one-shot HSE06 on r²SCAN+rVV10 orbitals and geometries gives a substrate-free ZrO2 film with a thickness of 6 cation layers, cut parallel to the (001) plane of the polar Pca21 crystal (P along c, 1×2 supercell, 2 × (OH⁻ on the P+ face, H⁺ on the P− face), 1 Al_Zr and 1 F_O per 53 Å² cell, dopants in the central layers) (remark: not checked against measurements; includes a rearrangement of a face) a solution energy per aluminium atom from corundum and HF, releasing monoclinic ZrO2 and H2O of -0.210 eV per Al.

r²SCAN on r²SCAN+rVV10 geometries gives the 6-cation-layer rutile (P42/mnm) TiO2(110) slab in vacuum (unpassivated slab, 2×1 in-plane supercell, 1 Al in place of Ti and 1 H interstitial per 38 Å², dopants in the outermost cation plane) (remark: not checked against measurements) a solution energy (taking up corundum and H2O and giving off rutile TiO2) of -0.141 eV per Al and a doping-induced shift of the dopant-side vacuum level relative to the far-side vacuum level of -0.87 eV.